crystal; space group; case; functional; remark; result
2H-WSe2; P63/mmc; Ga on W's site; DD-RSH-CAM; this method missed its lab check; "max. stable charge state q 0.00 e; minimum stable charge state -2 e"
Cu2O; Pn-3m; interstitial Li; r²SCAN with HSE06 band edges; "a lower state may be missing; a further charge may be stable"; "max. stable charge state q 1 e; minimum stable charge state 0.00 e"
zinc blende aluminum phosphide; F-43m; Ge at the P position; HSE; not checked against measurements; "max. stable charge state q 1 e; minimum stable charge state -1 e"
2H-molybdenum ditelluride; P6_3/mmc; C interstitial; DD-RSH-CAM; "a lower state may be missing; a charge may not be stable; this method missed its lab check"; max. stable charge state q 2 e
h-boron nitride; P6_3/mmc; H at the N position; DD-RSH-CAM; -; "max. stable charge state q 2 e; minimum stable charge state -1 e"
single Ti atom adsorbed on free-standing puckered SnS monolayer; -; -; HSE; a further charge may be stable; "upper limit of the stable charge-state range 2 e; lowest stable charge state -1 e"
2H-MoSe2; P63/mmc; Sb on Mo's site; r²SCAN+rVV10 with HSE06 band edges; "a charge may not be stable; this method missed its lab check"; "max. stable charge state q 1 e; minimum stable charge state -2 e"
3R-molybdenum disulphide; R3m; F interstitial; r²SCAN+rVV10 with HSE06 band edges; a lower state may be missing; "max. stable charge state q 1 e; minimum stable charge state -1 e"